First-principles data

GGA-PBE gives monoclinic Si3Ge3N8 (Pm, No. 6) (-1.5% equibiaxial strain in (001)) (remark: doubtful: it includes the strain energy of another functional's geometry) an energy relative to the unstrained structure of 13.79 meV atom⁻¹.
SevenNet-0 (machine-learned potential) predicts that monoclinic Sn3Si2 (Cm, No. 8) (-3% equibiaxial strain in (001)) has an energy relative to the unstrained structure of 9.777 meV atom⁻¹ and a ⟨σ∥⟩ (tension positive) of -1.722 GPa.
PET-OMAD-S (machine-learned potential) gives a nanosheet of Sn4S5Se3 (uniaxial strain of +1% in the sheet plane, transverse to the shortest primitive vector, no Poisson relaxation) an energy relative to the unstrained structure of 0.813 meV atom⁻¹ and a uniaxial stress as force per unit width (positive for tension) of 0.641 N/m.
GGA-PBEsol predicts that Mg2Pt3O8 (R-3m) (+1% biaxial strain in the (10-10) plane) has an energy relative to the unstrained structure of 1.573 meV atom⁻¹ and a ⟨σ∥⟩ (tension positive) of 2.444 GPa.
MACE-MPA-0 (machine-learned potential) predicts that tetragonal Co2NiSi6 (I4/mmm, No. 139) (under uniaxial strain of +1% in the [100] direction) has an energy relative to the unstrained structure of 0.774 meV atom⁻¹ and an applied uniaxial stress (σ > 0 for tension) of 1.898 GPa.
PBE+D3(BJ) predicts that trigonal MgCdPI (P3m1, No. 156) (-0.5% equibiaxial strain in (0001)) has an energy relative to the unstrained structure of 0.487 meV atom⁻¹ and a ⟨σ∥⟩ (tension positive) of -0.519 GPa.
PET-MAD-S 1.6 (machine-learned potential) predicts that hexagonal TaNbCN (P-6m2, No. 187) (+1% equibiaxial strain in (0001)) has an energy relative to the unstrained structure of 3.752 meV atom⁻¹ and a ⟨σ∥⟩ (tension positive) of 5.285 GPa.
MACE-MPA-0 (machine-learned potential) gives rhombohedral TiSi6C7 (R3m, No. 160) ((0001)-plane biaxial strain: +1.5%, cell clamped out of plane) an energy relative to the unstrained structure of 7.977 meV atom⁻¹ and a ⟨σ∥⟩ (tension positive) of 7.554 GPa.
GGA-PBEsol predicts that rhombohedral GeBiSbTe4 (R3m, No. 160) (-1% equibiaxial strain in (0001)) has an energy relative to the unstrained structure of 1.073 meV atom⁻¹ and a ⟨σ∥⟩ (tension positive) of -0.487 GPa.
PET-OMat-S+D3(BJ) (machine-learned potential) predicts that HfZrO4 (P21/m) (-0.8% biaxial strain in the (001) plane) has an energy relative to the unstrained structure of 1.311 meV atom⁻¹ and a ⟨σ∥⟩ (tension positive) of -2.395 GPa.
PET-MAD-S 1.6 (machine-learned potential) gives tetragonal Pb2SSe (P4/nmm, No. 129) ((001)-plane biaxial strain: +1.5%, cell clamped out of plane) an energy relative to the unstrained structure of 5.165 meV atom⁻¹ and a ⟨σ∥⟩ (tension positive) of 1.876 GPa.
PET-OMat-S (machine-learned potential) gives α-NiS (P63/mmc) (-2.4% biaxial strain in the (0001) plane) an energy relative to the unstrained structure of 7.811 meV atom⁻¹ and a ⟨σ∥⟩ (tension positive) of -4.361 GPa.
PET-OMat-S (machine-learned potential) gives cubic CsPbBr3 (Pm-3m) (+1% biaxial strain in the (111) plane) an energy relative to the unstrained structure of 0.490 meV atom⁻¹ and a ⟨σ∥⟩ (tension positive) of 0.184 GPa.
EAM (force field) predicts that orthorhombic CoFePt2Ni4 (Pmmm, No. 47) (-1.6% equibiaxial strain in (001)) has an energy relative to the unstrained structure of 3.056 meV atom⁻¹ and a ⟨σ∥⟩ (tension positive) of -2.762 GPa.
GGA-PBEsol gives cubic perovskite KNbO3 (-1.5% equibiaxial strain in (110)) an energy relative to the unstrained structure of 6.891 meV atom⁻¹ and a ⟨σ∥⟩ (tension positive) of -5.987 GPa.
DFT-LDA gives trigonal InGaPAs (P3m1, No. 156) (-1.2% equibiaxial strain in (0001)) an energy relative to the unstrained structure of 3.266 meV atom⁻¹ and a ⟨σ∥⟩ (tension positive) of -1.882 GPa.
DFT-LDA gives Sn4SSe2Te (Pmm2) (+2% biaxial strain in the (001) plane, other dimensions held) an energy relative to the unstrained structure of 8.289 meV atom⁻¹ and a ⟨σ∥⟩ (tension positive) of 2.360 GPa.
MACE-MPA-0 (machine-learned potential) gives tetragonal CoRuGeSi (P4mm, No. 99) (-3% equibiaxial strain in (110)) an energy relative to the unstrained structure of 31.43 meV atom⁻¹ and a ⟨σ∥⟩ (tension positive) of -13.91 GPa.
SevenNet-l3i5+D3(BJ) (machine-learned potential) gives trigonal Ga4TeSe2S (P3m1, No. 156) (under uniaxial strain of -0.5% in the [11-20] direction) an energy relative to the unstrained structure of 0.098 meV atom⁻¹ and an applied uniaxial stress (σ > 0 for tension) of -0.245 GPa.
CHGNet 0.3.0 (machine-learned potential) gives orthorhombic Ta3S2 (Aem2, No. 39) (+1.5% equibiaxial strain in (100)) an energy relative to the unstrained structure of 1.902 meV atom⁻¹ and a ⟨σ∥⟩ (tension positive) of 1.058 GPa.
PET-OMat-S (machine-learned potential) predicts that monoclinic Pb3S2Se (C2/m, No. 12) ([001], [010] shear strain component = +3%) has an energy relative to the unstrained structure of 1.147 meV atom⁻¹ and a τ_shear of 0.446 GPa.
rigid-ion Morse (force field) predicts that MgZn7O8 (C2/m) (+1% biaxial strain in the (001) plane, other dimensions held) has an energy relative to the unstrained structure of 2.465 meV atom⁻¹ and a ⟨σ∥⟩ (tension positive) of 4.196 GPa.
SevenNet-0 (machine-learned potential) predicts that orthorhombic SnSi3 (Pmma, No. 51) (under uniaxial strain of +4.5% in the [010] direction) has an energy relative to the unstrained structure of 10.99 meV atom⁻¹ and an applied uniaxial stress (σ > 0 for tension) of 3.359 GPa.
GGA-PBE predicts that orthorhombic Mg6CuSn (Amm2, No. 38) ((001)-plane biaxial strain: +3%, cell clamped out of plane) (remark: doubtful) has an energy relative to the unstrained structure of 11.01 meV atom⁻¹.